Computed values

At the GGA-PBEsol level, Cd on Si's site in 4H-SiC (P63mc) (4H polytype, hexagonal (h) Si site, charge +1, 3 unpaired electrons) (remark: its small supercell probably lowers the symmetry; from a small supercell, whose images affect the defect strongly; sensitive to a small gap between the defect's levels; one k-point may split these falsely by several percent) shows a minimum principal value of the onsite force-constant tensor Φ$_{ii}$ of the cadmium atom of 12.3 eV/Å², a Cd self-force constant in the principal direction of intermediate stiffness of 12.6 eV/Å² and a maximum principal value of the onsite force-constant tensor Φ$_{ii}$ of the cadmium atom of 12.8 eV/Å².